First-principles data

Fe₂CoNi₂ (Imm2) by EAM (force field) (remark: doubtful: the cell and its end members may not have kept one structure) => enthalpy of mixing ΔH_mix from the Immm end members Fe₂Ni₃ and Fe₂Co₃ 9.247 meV atom⁻¹